According to HSE06, V_O near the a-HfO2/a-InGaZn4O7 interface (2.7 Å into the amorphous InGaZn4O7 from interface 1, total charge +1, reaction: H in the O vacancy → the vacancy + H on a nearby anion) (remark: one path at one site in one model; the reactants have a lower arrangement; not checked against measurements) has an activation barrier in the forward direction of 1.23 eV and a reaction energy ΔEr (EFS − EIS) of 0.17 eV.
According to optB88-vdW//rev-vdW-DF2, Mo(CH2CHCH2)Cp adsorbed on Mo(110) (remark: the same calculation in rev-vdW-DF2 missed its lab check) has a reaction energy of formation from solid molybdenum, gaseous CH4 and gaseous H2 of 6.14 eV.
According to HSE06, an a-Al2O3/a-In3GaZn2O8 heterojunction (interface number 2) (remark: one small model of the interface; this method missed its lab check) has a valence-band-edge difference, amorphous In3GaZn2O8 minus amorphous Al2O3 of 0.51 eV and a height of the amorphous Al2O3 conduction band edge above that of amorphous In3GaZn2O8 of 2.66 eV.
According to PBEsol + non-self-consistent spin-orbit coupling on rescaled r2SCAN geometries, a free-standing 0.63 nm diameter [2-1-10] nanowire of Os (P63/mmc) (6 atoms per repeat) has a Fermi-level DOS per atom of 1.65 states/(eV atom).
According to binary-encounter-Bethe (BEB) theory on Hartree-Fock orbitals with an ωB97M-V threshold, gaseous GeHMeCl2 (name: dichloro(methyl)germane) (remark: not checked against measurements) has a total electron-impact ionization cross section at 12 eV of 0.113 Å², a total electron-impact ionization cross section at 15 eV of 1.32 Å², a total electron-impact ionization cross section at 20 eV of 4.34 Å², a total electron-impact ionization cross section at 30 eV of 8.51 Å², a total electron-impact ionization cross section at 50 eV of 11.8 Å² and a total electron-impact ionization cross section at 70 eV of 12.3 Å².
According to HSE06 on r2SCAN geometries (VASP), Bi on P's site at the antiphase boundary on (110) in GaP (F-43m) (after sliding sideways from the ideal structure, charge 0) (remark: not checked against measurements; the reference site may not be converged) has a segregation energy at the site closest to the fault plane (negative = bound) of -0.239 eV.
At the rev-vdW-DF2//r2SCAN+rVV10 level, the ligand transfer F* + SiHCl(CH3)2 → Cl* + SiHF(CH3)2, which hands Cl to the added Al atom (originally bonded to 5 F) on α-AlF3(01-12) decorated with a single added AlF3 unit (periodic surface cell, 1.92 nm² in area) (remark: r2SCAN+rVV10 missed its lab check on barriers) shows an activation energy from the adsorbed state of 1.23 eV, a saddle-point energy relative to the separated reactants of 0.28 eV and an activation energy of the reverse reaction, measured from the adsorbed products of 0.32 eV.
At the HSE06 on r2SCAN+rVV10 geometries level, In-doped wurtzite AlN with In on 8.33% of cation sites ((0001) epitaxial film, biaxial strain of +1%, alloy modelled by one Al44In4N48 SQS, spatially uniform P reversal passing through hexagonal BN-like layers) (remark: not checked against measurements) shows a ferroelectric switching energy barrier of 394.1 meV per formula unit.
According to PBEsol on r2SCAN geometries, substitutional silver (Ag_Rh) in Rh (Fm-3m) (remark: not checked against measurements) has an impurity formation energy of Ag with μ_Ag = E_bulk(Ag) of 1.10 eV.
At the r2SCAN level, RuAl (Pm-3m) (under (123)[11-1] shear, all other stress components relaxed) (remark: run without spin, though a magnetic state lies lower at the highest stress) shows a shear-induced dilatation at 1.4% shear strain of 0.0 %, a shear-induced dilatation at 3.5% shear strain of 0.1 %, a shear-induced dilatation at 7% shear strain of 0.2 %, a shear-induced dilatation at 10.5% shear strain of 0.5 %, a shear-induced dilatation at 14% shear strain of 1.0 % and a shear-induced dilatation at 17.5% shear strain of 1.6 %.
At the rev-vdW-DF2//r2SCAN+rVV10 level, the reaction O-H* + MoO2Br2 → O-MoO2Br* + HBr on β-Si3N4(0001) surface terminated with 6.0 OH nm⁻² and 6.0 NH nm⁻² (1.50 nm² of surface per supercell) (remark: r2SCAN+rVV10 missed its lab check on barriers; the slab has a lower form) shows an activation barrier from the adsorbed state of 0.99 eV and a ΔE‡ relative to the separated reactants of 0.35 eV.
At the RPBE level, substitutional S on Si sites at the WSi2(110)/TiN(111) interface (tetragonal WSi2, Ti-terminated TiN) (0.71 nm² of interface per solute atom, surface cell ratio 4:9, relative rotation 0.2°, residual TiN strain 1.2% / 0.4%) (remark: not checked against measurements; an idealized interface, with no sites tried inside the TiN) shows an energy of the solute at its most stable segregation site minus that on a substitutional site in bulk WSi2 of -1.46 eV.
According to r2SCAN+rVV10, Gd-doped wurtzite GaN with Gd on 16.7% of cation sites ((0001) film, -3% biaxial strain, one Ga40Gd8N48 SQS) (remark: this method missed its lab check) has an in-plane optical dielectric constant (perpendicular to c) of 5.76 and a high-frequency dielectric constant parallel to the c axis of 6.05.
According to HSE06//r2SCAN+rVV10, the reaction HBr(g) → HBr(surface, split or whole) on initially bare ZrO2(-111) (monoclinic phase) + 1.5 HBr/nm² adsorbed (periodic surface cell, 1.33 nm² in area) (remark: not checked against measurements) has a mean ΔE_rxn from zero up to this coverage of -1.87 eV and a coverage-averaged reaction energy, 0.8 nm⁻² → this coverage of -1.87 eV.
According to r2SCAN+rVV10, SiMe3Cl adsorbed on bare amorphous InGaZnO4 (associative (non-dissociative) adsorption at 0.86 nm⁻²) (remark: one small patch, and a learned potential made the glass; at best metastable, as a reacted form is lower in r2SCAN+rVV10) has a d_min(Cl_ads-Zn_surf) of 2.39 Å, a largest-magnitude change in Si-Cl bond length on adsorption (signed) of 0.091 Å and a largest-magnitude change in Si-C bond length on adsorption (signed) of -0.010 Å.
At the PBEsol on r2SCAN geometries level, 1/2[1-10](111) slip in AlSb (F-43m) (shuffle plane, n-type with a carrier density of 10×10²⁰ cm⁻³) (remark: not checked against measurements) shows an unstable stacking-fault energy, also relaxed sideways of 477 mJ/m².